Simulation summary

When In at an Ni site in a-Ni50Ta50 (averaged over sites) is calculated with r²SCAN (remark: not checked against measurements; a learned potential made the glass; only 2 sites gave a value), the substitution energy relative to bulk In and bulk Ni is 1.44 eV. We ran RPBE on rescaled rev-vdW-DF2 geometries on the TiSi(210) slab with one Mg atom substituted at the Si site 5.0 Å below its Si/Ti-terminated surface (in the b < c < a setting) (remark: the same calculation in rev-vdW-DF2 missed its lab check on pure metals) and found that its substitution energy of Mg for Si relative to bulk Mg and bulk Si is 2.61 eV. We ran BEEF-vdW on rescaled rev-vdW-DF2 geometries on substitutional Ru on the Si site 2.8 Å below the Si/Ti-terminated C54-TiSi2(131) surface (indexed with a < b < c, Ru off-site after relaxation) (remark: the same calculation in rev-vdW-DF2 missed its lab check on pure metals) and found that its substitution energy of Ru for Si relative to bulk Ru and bulk Si is 0.82 eV and its ΔE_seg (this site minus the equivalent site at 4.6 Å depth) is -0.56 eV. We ran rev-vdW-DF2 on rhodium incorporated at one Al lattice site 4.0 Å beneath the Al3Ta(110) surface (Al-terminated) (remark: this method missed its lab check on pure metals) and found that its substitution energy of Rh for Al relative to bulk Rh and bulk Al is 0.71 eV. When substitutional H on the Ni site 0.7 Å below the Ni-terminated δ-Ni2Si(100) surface (lattice parameters b < a < c, off-centre H in the vacancy, with vacancy formation) is calculated with r2SCAN+rVV10 on rescaled rev-vdW-DF2 geometries (remark: the same calculation in rev-vdW-DF2 missed its lab check on pure metals; the clean slab may be magnetic), the energy to substitute H for Ni, with H from ½ H2(g) and Ni returned to ferromagnetic Ni(s) is 0.57 eV. When Sc in place of one Co atom 4.3 Å below the Co/Si-terminated CoSi(100) surface is calculated with rev-vdW-DF2 (remark: this method missed its lab check on pure metals; the clean slab may be magnetic), the formation energy of substitutional Sc on the Co site, referenced to solid Sc and ferromagnetic solid Co is 2.01 eV. We ran RPBE on r2SCAN geometries on Zr at an Ta site in a-TaB2 (averaged over sites) (remark: not checked against measurements; a learned potential made the glass) and found that its substitution energy relative to bulk Zr and bulk Ta is -0.50 eV. When substitutional Sb at the Mo site 4.6 Å below the Si-terminated (10-11) surface of hexagonal MoSi2 is calculated with rev-vdW-DF2 (remark: this method missed its lab check on pure metals), the formation energy of substitutional Sb at the Mo site relative to SbH3(g) − 3/2 H2(g) and Mo(s) is 4.26 eV. We ran RPBE on rescaled rev-vdW-DF2 geometries on Pd in place of one Ni atom 5.2 Å below the ferromagnetic Ni(100) surface (remark: the same calculation in rev-vdW-DF2 missed its lab check on pure metals) and found that its formation energy of substitutional Pd on the Ni site, referenced to solid Pd and ferromagnetic solid Ni is 0.20 eV. When Si in place of one N atom in the top plane of the TiN(100) surface (Si relaxes off the site) is calculated with rev-vdW-DF2 (remark: this method missed its lab check on pure metals), the Si-for-N substitution energy vs. solid Si (Si source) and NH3(g) less 3/2 H2 (N sink) is 1.86 eV. When Pd substituted for one Ta atom 3.3 Å beneath the N-terminated (10-11) surface of ε-TaN is calculated with rev-vdW-DF2 (remark: this method missed its lab check on pure metals), the substitution energy of Pd for Ta relative to bulk Pd and bulk Ta is 3.62 eV. We ran RPBE on r2SCAN geometries on Au on Ir's site in amorphous Ir45Ta55 (mean over sites) (remark: not checked against measurements; a learned potential made the glass; only 2 sites gave a value) and found that its substitution energy relative to bulk Au and bulk Ir is 1.19 eV. We ran rev-vdW-DF2 on a single substitutional Zr impurity in the surface plane of Cu(100) (remark: this method missed its lab check on pure metals) and found that its substitution energy of Zr for Cu relative to bulk Zr and bulk Cu is 0.30 eV and its ΔE_seg (this site minus the equivalent site at 5.4 Å depth) is 0.00 eV. We ran r²SCAN on Zr at an Ta site in a-Ta75Si25 (averaged over sites) (remark: not checked against measurements; a learned potential made the glass) and found that its substitution energy relative to bulk Zr and bulk Ta is 0.45 eV. When Nb at an Zr site in a-Cu50Zr50 (averaged over sites) is calculated with r²SCAN (remark: not checked against measurements; a learned potential made the glass; only 1 site gave a value), the substitution energy relative to bulk Nb and bulk Zr is 0.62 eV. When Mg in place of one Rh atom 0.7 Å below the stepped Rh(211) surface is calculated with BEEF-vdW on rescaled rev-vdW-DF2 geometries (remark: the same calculation in rev-vdW-DF2 missed its lab check on pure metals), the substitution energy of Mg for Rh relative to bulk Mg and bulk Rh is -1.50 eV and the ΔE_seg (this site minus the equivalent site at 4.5 Å depth) is -0.81 eV. We ran BEEF-vdW on rescaled rev-vdW-DF2 geometries on Sc occupying a single Al vacancy 5.5 Å below the γ-TiAl(110) surface with Al termination (reference cell for Miller indices: 4 atoms) (remark: the same calculation in rev-vdW-DF2 missed its lab check on pure metals) and found that its substitution energy of Sc for Al relative to bulk Sc and bulk Al is 1.56 eV. When P on Ti's site in amorphous Ru50Ti50 (mean over sites) is calculated with RPBE on r2SCAN geometries (remark: not checked against measurements; a learned potential made the glass; only 1 site gave a value), the substitution energy relative to bulk P and bulk Ti is -0.56 eV. We ran BEEF-vdW on rescaled rev-vdW-DF2 geometries on a single substitutional F impurity in the surface plane of Ru(10-11) (F moves off-site on relaxation) (remark: the same calculation in rev-vdW-DF2 missed its lab check on pure metals) and found that its reaction energy for substituting F for Ru, consuming HF(g) and yielding ½ H2(g) and Ru(s) is 0.15 eV and its ΔE_seg (this site minus the equivalent site at 4.4 Å depth) is -4.23 eV. We ran BEEF-vdW on rescaled rev-vdW-DF2 geometries on arsenic incorporated at one Si lattice site 5.3 Å beneath the ZrSi2(021) surface (Si-terminated) (c < a < b setting) (remark: the same calculation in rev-vdW-DF2 missed its lab check on pure metals) and found that its formation energy of substitutional As at the Si site relative to AsH3(g) − 3/2 H2(g) and Si(s) is -0.79 eV. When In at an Ru site in a-Ru46W28N26 (averaged over sites) is calculated with RPBE on r2SCAN geometries (remark: not checked against measurements; a learned potential made the glass; the glass settled further at some sites; only 2 sites gave a value), the substitution energy relative to bulk In and bulk Ru is 0.58 eV. When In on Nb's site in amorphous NbN (mean over sites) is calculated with RPBE on r2SCAN geometries (remark: not checked against measurements; a learned potential made the glass), the substitution energy relative to bulk In and bulk Nb is 3.31 eV. We ran RPBE on r2SCAN geometries on Sb at an W site in a-Ni55W45 (averaged over sites) (remark: not checked against measurements; a learned potential made the glass; only 1 site gave a value) and found that its substitution energy relative to bulk Sb and bulk W is 0.75 eV. We ran BEEF-vdW on rescaled rev-vdW-DF2 geometries on the CoSi2(110) slab with one H atom substituted at the Co site 1.9 Å below its Co/Si-terminated surface (vacancy formation included, H at the side of the vacancy) (remark: the same calculation in rev-vdW-DF2 missed its lab check on pure metals) and found that its energy to substitute H for Co, with H from ½ H2(g) and Co returned to ferromagnetic Co(s) is 2.45 eV and its ΔE_seg (this site minus the equivalent site at 3.8 Å depth) is -0.06 eV. When a single Zr-for-Co substitution 0.2 Å under the mixed Al–Co termination of CoAl(110) is calculated with BEEF-vdW on rescaled rev-vdW-DF2 geometries (remark: the same calculation in rev-vdW-DF2 missed its lab check on pure metals), the formation energy of substitutional Zr on the Co site, referenced to solid Zr and ferromagnetic solid Co is 0.56 eV and the ΔE_seg (this site minus the equivalent site at 4.1 Å depth) is -2.18 eV. When a single Ir-for-Ti substitution 0.2 Å under the mixed Si–Ti termination of Ti5Si3(0001) is calculated with BEEF-vdW on rescaled rev-vdW-DF2 geometries (remark: the same calculation in rev-vdW-DF2 missed its lab check on pure metals), the substitution energy of Ir for Ti relative to bulk Ir and bulk Ti is -0.67 eV and the ΔE_seg (this site minus the equivalent site at 5.1 Å depth) is -1.03 eV. When V at an Zr site in a-ZrB2 (averaged over sites) is calculated with RPBE on r2SCAN geometries (remark: not checked against measurements; a learned potential made the glass), the substitution energy relative to bulk V and bulk Zr is 0.79 eV. We ran RPBE on rescaled rev-vdW-DF2 geometries on a single Hf-for-Si substitution 1.6 Å under the mixed Ni–Si termination of NiSi(010) (lattice parameters b < a < c) (remark: the same calculation in rev-vdW-DF2 missed its lab check on pure metals; metastable, as a structure with a displaced host atom lies lower) and found that its substitution energy of Hf for Si relative to bulk Hf and bulk Si is 0.33 eV and its ΔE_seg (this site minus the equivalent site at 5.0 Å depth) is -0.47 eV. When Sn at an Pd site in a-Pd80Si20 (averaged over sites) is calculated with RPBE on r2SCAN geometries (remark: not checked against measurements; a learned potential made the glass), the substitution energy relative to bulk Sn and bulk Pd is -0.05 eV. When substitutional Rh (Ru site, 4.2 Å deep) in Ru/Si-terminated RuSi(110) (CsCl prototype) is calculated with RPBE on rescaled rev-vdW-DF2 geometries (remark: the same calculation in rev-vdW-DF2 missed its lab check on pure metals), the substitution energy of Rh for Ru relative to bulk Rh and bulk Ru is -0.08 eV. We ran RPBE on rescaled rev-vdW-DF2 geometries on a single Sc dopant replacing a host atom 4.6 Å under the Nb(110) surface (remark: the same calculation in rev-vdW-DF2 missed its lab check on pure metals) and found that its substitution energy of Sc for Nb relative to bulk Sc and bulk Nb is 0.66 eV. When a substitutional hydrogen impurity on a host site 4.0 Å below the stepped (321) face of molybdenum (vacancy formation included, H at the side of the vacancy) is calculated with BEEF-vdW on rescaled rev-vdW-DF2 geometries (remark: the same calculation in rev-vdW-DF2 missed its lab check on pure metals), the energy to substitute H for Mo, with H from ½ H2(g) and Mo returned to Mo(s) is 2.72 eV.